{"formula": "elementary step AlF* → Al* + F* on the Al-terminated (100) surface of NiAl", "xc": "rev-vdW-DF2", "Al-F distance in the transition state (breaking bond) [Å]": 3.09, "magnitude of the transition state's imaginary frequency (rigid slab) [cm-1]": 70, "net Bader charge on the adsorbate in the transition state [e]": -0.83, "zero-point correction to the forward barrier [eV]": -0.02}